Si(100)-(2×1), with one NH2 and one H on each dimer, and every NH2 on the same side of the row, recoil ejection of Si(NH2) from the surface, Si(NH2) group with 3 Si–Si bonds to the solid and its Si at 2.25 Å below the outermost atom, launched as a whole along the outward normal, 1.18 nm² surface cell, T = 0 K by RPBE on r2SCAN geometries (remark: the same calculation in r2SCAN missed its lab check on differences between elements' cohesive energies) -> energy to remove a neutral Si(NH2) fragment to infinity without any relaxation 5.42 eV